Calculated properties

* Ti₆PdSn (space group P3, no. 143): BEEF-vdW (remark: doubtful: it includes the strain energy of another functional's geometry) energy difference ΔE with respect to the Pm3̄ ordered configuration -21.19 meV atom⁻¹